Crystal	Space group	Method	Result
cobalt aluminum oxide Co₅AlO₈	R3̄m	r2SCAN+U	max. atomic-sphere spin moment m_s 2.46 μ_B
Y2MnAgC	P4/mmm	r2SCAN	average manganese spin moment with its induced spin polarisation included 2.48 μ_B
scandium niobium boride ScNb₂B₄	Immm	r2SCAN	real part of the dielectric function at 633 nm 7.4; imaginary part of the dielectric function at 633 nm 18
NH4NiMoSe4	P1	r2SCAN+rVV10	d_NN(N–H) 1.03 Å; d_NN(Ni–Se) 2.32 Å; d_NN(Mo–Se) 2.33 Å
C₂₄H₂₆N₂O₁₈	P1̄	r2SCAN + spin-orbit coupling	magnitude of the valence-band spin splitting 0.00 meV; valence-band linear Rashba/Dresselhaus spin-splitting coefficient 0.00 eV Å; conduction-electron spin splitting 0.00 meV; conduction-band spin-splitting coefficient α 0.00 eV Å
ordered YGa₁.₅Al₀.₅	Fmmm	r2SCAN	E_form -0.71 eV atom⁻¹
intermetallic Ti₂Ta₂Co	I4/mmm	r2SCAN	interband part of Im ε(ω) at a photon energy of 3 eV 17; interband part of Im ε(ω) at a photon energy of 5 eV 11
Ba₅Ge₂N₆	C2/c	r2SCAN	calculated rate of change of the minimum vertical gap with the natural logarithm of volume -2.75 eV; bulk modulus 65.2 GPa